Computed values

Hf2CuGe4 (space group Cmcm)
functional: r²SCAN, from the optical spectrum
ω_p,intra: 3.71 eV

Ho3SnN (space group Pm-3m)
functional: r²SCAN, from the optical spectrum
ω_p,intra: 4.39 eV